Calculated properties

[MACE-MPA-0 (machine-learned potential)] NbTaCSi (P4/mmm, No. 123): lowest q = 0 optical phonon frequency ν_opt (minus sign if imaginary) = -30.42 1/cm
[LDA] YSi2NbO8 (I-4m2, No. 119) (remark: doubtful: it includes the strain energy of another functional's geometry): formation energy per atom = -3.25 eV atom⁻¹
[PBEsol] Ag3Cd (P63/mmc, No. 194), -1% uniaxial strain along [11-20]: average volume per atom = 17.3 A^3/atom
[PBEsol] Ta5N6 (P63/mcm), +4.5% biaxial strain in the (10-10) plane, other dimensions held: strain energy = 91.37 meV/atom, average in-plane stress (tensile positive) = 27.21 GPa
[PBEsol] CuRuRhNi (F-43m, No. 216): formation energy per atom = 0.31 eV atom⁻¹
[PBEsol] alpha-tungsten trioxide (P4/ncc, No. 130) (remark: doubtful): m_e* = 0.26 m_0 [observed: WO3 (P21/c): electron mass 0.9 m_e (298 K, approximate value)]
[optB88-vdW] Ca2ZnN2 (I4/mmm), +2.4% uniaxial strain along [110], other dimensions held: strain energy = 4.037 meV/atom, axial stress under uniaxial loading (tensile positive) = 3.289 GPa
[PBEsol+U] FeOF (iron oxyfluoride) (Pmn21, No. 31), -2.4% biaxial strain in the (001) plane: magnetic moment per atom = 0.00 μ_B/atom